DFT results

Task: estimate the PBE0-D3(BJ) result for the gas-phase reaction CF3CHO → CF2CO + HF (remark: not checked against measurements).
Answer: reaction enthalpy at 298 K 191.7 kJ/mol and reaction entropy at 298 K and 1 bar 148 J/(mol K)

Q: What does CCSD(T)//PBE0-D3(BJ) give for the gas-phase reaction Rh(acac)(cod) → Rh(acac) + cod (acac: acetylacetonate, cod: 1,5-cyclooctadiene) (remark: not checked against measurements; a ground state's spin is unsure)?
A: The reaction enthalpy at 298 K is 398.3 kJ/mol.

Task: estimate the ωB97M-V//PBE0-D3(BJ) result for the gas-phase reaction InMe2Cl + HF → InMe2F + HCl (remark: not checked against measurements).
Answer: reaction enthalpy at 298 K 47.1 kJ/mol, Gibbs energy of reaction at 298 K and 1 bar 45 kJ/mol, Gibbs energy of reaction at 500 K and 1 bar 43 kJ/mol and Gibbs energy of reaction at 700 K and 1 bar 42 kJ/mol

Task: estimate the r2SCAN-D4//ωB97X-D3(BJ) result for the gas-phase ligand exchange ScBr3 + AlI3 → ScBr2I + AlBrI2 (remark: not checked against measurements).
Answer: reaction enthalpy at 298 K 1.7 kJ/mol

Q: What does r2SCAN-D4//PBE0-D3(BJ) give for the gas-phase reaction WBr4 + NH3 → WBr3(NH2) + HBr (remark: not checked against measurements)?
A: The reaction enthalpy at 298 K is 53.5 kJ/mol.

Task: estimate the r2SCAN-D4//PBE0-D3(BJ) result for the gas-phase reaction CH2CHCCH → CHCHCCH + H (remark: not checked against measurements).
Answer: reaction enthalpy at 298 K 451.4 kJ/mol

Q: What does PBE0-D3(BJ) give for the gas-phase reaction SiEt4 + NH3 → SiEt3(NH2) + C2H6?
A: The reaction enthalpy at 298 K is -54.4 kJ/mol and the reaction entropy at 298 K and 1 bar is 24 J/(mol K).

Q: What does ωB97M(2)//PBE0-D3(BJ) give for the gas-phase reaction BCl2(NiPr2) → BCl2(NHiPr) + propene (remark: not checked against measurements)?
A: The reaction enthalpy at 298 K is 59.3 kJ/mol.

Q: What does PBE0-D3(BJ)//ωB97X-D3(BJ) give for the gas-phase reaction HfCpCl3 + Si(CH3)(OSiH3)3 → Hf(CH3)CpCl2 + SiCl(OSiH3)3 (second reactant: a molecular model of a methyl; surface modeled: a low-k organosilicate) (remark: not checked against measurements)?
A: The reaction enthalpy at 298 K is 103.4 kJ/mol.

Q: What does PBE0-D3(BJ) give for the gas-phase reaction WOBr → WBr + O (remark: not checked against measurements)?
A: The reaction enthalpy at 298 K is 700.6 kJ/mol and the reaction entropy at 298 K and 1 bar is 118 J/(mol K).

Task: estimate the ωB97M-V//ωB97X-D3(BJ) result for the vapor-phase abstraction reaction between CuI and CH3 that yields a free Cu atom and CH3I (remark: this method missed its lab check on transition metals' reaction enthalpies).
Answer: reaction enthalpy at 298 K 39.8 kJ/mol, Gibbs energy of reaction at 100 °C and 1 bar 51.7 kJ/mol, Gibbs energy of reaction at 200 °C and 1 bar 55.2 kJ/mol, Gibbs energy of reaction at 300 °C and 1 bar 58.8 kJ/mol and Gibbs energy of reaction at 400 °C and 1 bar 62.5 kJ/mol

Q: What does ωB97M-V//PBE0-D3(BJ) give for the gas-phase reaction SiI3N(C(CH3)(NCH(CH3)2))(CH(CH3)2) → SiI2N(C(CH3)(NCH(CH3)2))(CH(CH3)2) + I?
A: The reaction enthalpy at 298 K is 239.8 kJ/mol.

Task: estimate the r2SCAN-D4//PBE0-D3(BJ) result for the gas-phase reaction Ir(hfac)(C2H4)2 + NH3 → Ir(NH2)(C2H4)2 + Hhfac (hfac: hexafluoroacetylacetonato) (remark: not checked against measurements).
Answer: reaction enthalpy at 298 K 178.0 kJ/mol

Q: What does r2SCAN-D4//PBE0-D3(BJ) give for the gas-phase reaction PH2(tBu) → P(tBu) + H2 (remark: not checked against measurements)?
A: The reaction enthalpy at 298 K is 215.1 kJ/mol.

Task: estimate the r2SCAN-D4//PBE0-D3(BJ) result for the gas-phase reaction PH2(OtBu) → PH2(OH) + Me2C=CH2 (remark: not checked against measurements).
Answer: reaction enthalpy at 298 K 69.2 kJ/mol

Task: estimate the PW6B95-D3(BJ)//ωB97X-D3(BJ) result for the gas-phase ligand exchange Ni(CH2CHCH2)Cp + AlCl3 → NiCpCl + Al(CH2CHCH2)Cl2 (remark: not checked against measurements).
Answer: reaction enthalpy at 298 K 56.5 kJ/mol

Q: What does PBE0-D3(BJ) give for the gas-phase reaction CHCCHCCF2 → CHCCCCF2 + H?
A: The reaction enthalpy at 298 K is 319.5 kJ/mol and the reaction entropy at 298 K and 1 bar is 117 J/(mol K).

Q: What does r2SCAN-D4//ωB97X-D3(BJ) give for the gas-phase ligand exchange Al(CH3)3 + BH3 → AlH(CH3)2 + BH2CH3 (remark: not checked against measurements)?
A: The reaction enthalpy at 298 K is -13.8 kJ/mol.

Task: estimate the PW6B95-D3(BJ)//ωB97X-D3(BJ) result for MoOCl3 + NH3 → Mo(NH2)(OH)Cl3 (addition, gas phase) (remark: not checked against measurements).
Answer: reaction enthalpy at 298 K -2.9 kJ/mol

Q: What does ωB97M(2)//PBE0-D3(BJ) give for the gas-phase reaction Cu(hfac)(vtms) + H2O → Cu(OH)(vtms) + Hhfac (hfac: hexafluoroacetylacetonato, vtms: vinyltrimethylsilane) (remark: not checked against measurements)?
A: The reaction enthalpy at 298 K is 127.0 kJ/mol.

Q: What does r2SCAN-D4//PBE0-D3(BJ) give for the gas-phase reaction AsH2(NH2) → AsH + NH3 (remark: not checked against measurements)?
A: The reaction enthalpy at 298 K is 110.6 kJ/mol.

Task: estimate the optB88-vdW//PBE0-D3(BJ) result for the gas-phase reaction AlCl2F → AlClF + Cl (remark: not checked against measurements).
Answer: reaction enthalpy at 298 K 459.1 kJ/mol

Q: What does CCSD(T)//ωB97X-D3(BJ) give for the gas-phase ligand exchange Si(CH3)3(N(CH3)2) + BH3 → SiH(CH3)2(N(CH3)2) + BH2CH3 (remark: not checked against measurements)?
A: The reaction enthalpy at 298 K is -5.6 kJ/mol.

Q: What does PBE0-D3(BJ) give for the gas-phase reaction TeH(hmds) → Te + SiMe3(NHSiMe3) (hmds: bis(trimethylsilyl)amido) (remark: not checked against measurements; spin-orbit coupling is treated only roughly)?
A: The reaction enthalpy at 298 K is 53.1 kJ/mol and the reaction entropy at 298 K and 1 bar is 133 J/(mol K).

Task: estimate the CCSD(T)//ωB97X-D3(BJ) result for the gas-phase reaction between SiH3N(CH3)2 and atomic Cl yielding SiH3N(CH2)(CH3) and HCl by abstraction.
Answer: reaction enthalpy at 298 K -44.1 kJ/mol

Task: estimate the PBE0-D3(BJ)//ωB97X-D3(BJ) result for the gas-phase reaction HfCp2Cl2 + SiH(NH2)3 → HfHCpCl2 + Si(NH2)3(cyclo[CHCHCHCHCH]) (second reactant: a molecular model of a hydride on nitride; surface modeled: silicon nitride) (remark: not checked against measurements).
Answer: reaction enthalpy at 298 K 145.4 kJ/mol

Q: What does CCSD(T)//PBE0-D3(BJ) give for the gas-phase reaction BH2N(CH3)2 → BH2N(CH2)(CH3) + H (remark: not checked against measurements)?
A: The reaction enthalpy at 298 K is 393.8 kJ/mol.

Task: estimate the PBE0-D3(BJ) result for the gas-phase reaction Ag(OMe) → AgH + HCHO (remark: not checked against measurements).
Answer: reaction enthalpy at 298 K 46.6 kJ/mol and reaction entropy at 298 K and 1 bar 128 J/(mol K)

Task: estimate the ωB97M-V//ωB97X-D3(BJ) result for the gas-phase ligand exchange Cu(P(CH3)3)Cp + AlH3 → CuH(P(CH3)3) + AlH2Cp (remark: not checked against measurements).
Answer: reaction enthalpy at 298 K 32.7 kJ/mol, Gibbs energy of reaction at 100 °C and 1 bar 26.9 kJ/mol, Gibbs energy of reaction at 200 °C and 1 bar 24.8 kJ/mol, Gibbs energy of reaction at 300 °C and 1 bar 22.6 kJ/mol and Gibbs energy of reaction at 400 °C and 1 bar 20.3 kJ/mol

Task: estimate the r2SCAN-D4//ωB97X-D3(BJ) result for the gas-phase silylation Ru(MeCp)2 + SiH4 → Ru(MeCp)(SiH3) + MeCpH (MeCpH: 1-methylcyclopentadiene) (remark: not checked against measurements).
Answer: reaction enthalpy at 298 K 283.0 kJ/mol

Q: What does ωB97M(2)//PBE0-D3(BJ) give for the gas-phase reaction Si(CH3)3(N(C(CH3)(NCH(CH3)2))(CH(CH3)2)) → Si(CH3)3(N(C(CH3)(NH))(CH(CH3)2)) + CH3CHCH2 (remark: not checked against measurements; a species has a lower, rearranged form)?
A: The reaction enthalpy at 298 K is 77.4 kJ/mol.

Task: estimate the PBE0-D3(BJ) result for the gas-phase reaction InMe2(NEtMe) → InHMe2 + MeN=CHMe (remark: not checked against measurements).
Answer: reaction enthalpy at 298 K 97.2 kJ/mol and reaction entropy at 298 K and 1 bar 165 J/(mol K)